Computed values

1. tetragonal Ti2Ga (space group I4/mmm), neutral missing Ga atom, 27-atom simulation cell, Ga-rich chemical potentials: DFT-PBEsol formation energy 2.0 eV
2. monoclinic MnAlB (space group C2/m), neutral missing Al atom, 36-atom cell, chemical potentials of the pure elements: DFT (LDA) (remark: doubtful: it includes the strain energy of another functional's geometry) formation energy 2.7 eV
3. hexagonal Ti3ZnN (space group P6_3/mmc), neutral interstitial H atom, 30-atom cell, chemical potentials of the pure elements: optPBE-vdW (remark: doubtful: it includes the strain energy of another functional's geometry) formation energy -0.1 eV
4. trigonal RbAgPtF6 (space group P312), neutral Ag interstitial, 27-atom cell, chemical potentials of the pure elements: DFT-PBEsol formation energy 2.0 eV
5. rhombohedral Sr4N2HBr (space group R-3m), neutral missing H atom, 32-atom cell, chemical potentials of the pure elements: BLYP+D3 (remark: doubtful: it includes the strain energy of another functional's geometry) formation energy 1.9 eV
6. tetragonal K2Li2SeTe (space group P4mm), neutral Te-on-Se antisite defect, 48-atom cell, chemical potentials of the pure elements: DFT-HSE06 formation energy 0.3 eV
7. tetragonal Ti2NbSn (space group P4/mmm), neutral missing Sn atom, 32-atom cell, chemical potentials of the pure elements: DFT-PBEsol formation energy 4.1 eV
8. HfPtAl (space group P-62c), neutral Hf vacancy, 36-atom cell, from the pure elements: DFT-PBEsol formation energy 3.4 eV
9. AgGa7 (space group Fm-3m), neutral H interstitial, 32-atom cell, Ag-rich: DFT-PBEsol formation energy 0.6 eV
10. tetragonal MgCd2HgTe4 (space group I-42m), neutral Cd interstitial, 40-atom cell, chemical potentials of the pure elements: DFT (LDA) (remark: doubtful: it includes the strain energy of another functional's geometry) formation energy 1.5 eV
11. trigonal W2Se3Te (space group P3m1), neutral missing W atom (site 3 of 4), 36-atom cell, chemical potentials of the pure elements: rMS-RPBEl (remark: doubtful: it includes the strain energy of another functional's geometry) formation energy 3.5 eV
12. hexagonal VNiP (space group P-62m), neutral missing vanadium atom, 27-atom cell, chemical potentials of the pure elements: DFT-r2SCAN formation energy 1.1 eV
13. rhombohedral La2CoCuO6 (space group R-3), neutral O interstitial, 40-atom cell, chemical potentials of the pure elements: DFT-r2SCAN (remark: doubtful: the cells may be in different spin or electronic states, so their differences needn't come from the stated change) formation energy 1.7 eV
14. Zr4CoCu3 (space group Pmm2), neutral Zr vacancy (next to 7 Cu), 32-atom cell, from the pure elements: DFT-r2SCAN formation energy 2.8 eV
15. Ba2LaNbO6 (space group R-3), neutral Nb-on-Ba antisite, 30-atom cell, from the pure elements: PET-OMat-S (machine-learned potential) formation energy 4.1 eV
16. orthorhombic Ca6Pt5Au (space group Immm), neutral interstitial O atom, 24-atom cell, chemical potentials of the pure elements: DFT-PBEsol formation energy -2.8 eV